First-principles data

compound; symmetry; case; method; remark; result
CaZnGa₃; -; (100)-oriented film, about 8 Å thick, with europium in place of the outermost calcium; DFT (r2SCAN); -; "DOS within ~0.2 eV of E_F 0.562 states/eV per atom; spin polarization near E_F 21.73 %; maximum atom-resolved spin moment 6.962 Bohr magnetons"
MnFeCoNi; P3m1; (11-20) surface, 3.7 Å film; DFT-PBEsol; doubtful: the cells may differ in a second way, such as a distortion that only some of them made, so their differences needn't come from the stated change; γ_surf 2.96 J/m²
monoclinic FrAsSe₃; P2₁; neutral vacant Fr site, 30 atoms per supercell; HLE17; -; "net μ_spin per cell 0.985 Bohr magnetons; maximum atom-resolved spin moment 0.092 Bohr magnetons"
rhombohedral LaRh₆Se₈; R3̄; neutral Se antisite on the Rh site, 30 atoms per supercell; hybrid DFT (HSE06); -; DOS within ~0.4 eV of E_F 0.224 states/eV per atom